* low-density a-InGaZnO4 (ρ = 4.75 g/cm³), Zn atom (with a share of the trapped electrons; neighbours O at 1.93, 2.00 and 2.00 Å; nearest metal In at 2.49 Å; 2.43 Å from the defect) at interstitial H (charge -1; as a hydroxyl; nearest metals Zn at 2.4 Å, In at 2.7 Å, In at 2.8 Å, Zn at 2.9 Å and In at 2.9 Å): LAK ΔSCF on r²SCAN geometries (remark: not checked against measurements; a learned potential made the glass; metals trap two of the electrons, and in HSE06 such forms are almost never as stable as charge +1; includes a lasting rearrangement of the glass; without the cell's charged background, about 0.2 eV higher per unit of positive charge) Zn 2p binding energy relative to the average for zinc in the defect-free film -0.38 eV